compound & system & functional & remark & result \\
\hline
zincblende AlN with 8.33% Yb cation substitution & zero stress, one Al₄₄Yb₄N₄₈ special quasirandom structure (SQS) & r²SCAN+rVV10 & - & mean atomic charge of Al from Bader analysis 2.49 e; mean atomic charge of Yb from Bader analysis 1.89 e; mean atomic charge of N from Bader analysis -2.44 e \\
magnesium oxide (MgO) & Sn(Mg) defect & r²SCAN with HSE06 band edges & an unsure finite-size correction; the host's gap may be too narrow & transition level (2+/0) above Ev 4.46 eV; transition level (2+/0) below Ec 2.08 eV \\